Mg(η5-C5H5)2 on clean tantalum (110), coverage 0.81 per nm², intact | rev-vdW-DF2 (remark: partly dissociated, with a bond stretched by over 18%; at best metastable, as a reacted form is lower in r2SCAN+rVV10) | shortest bond from adsorbate C to surface Ta: 2.12 Å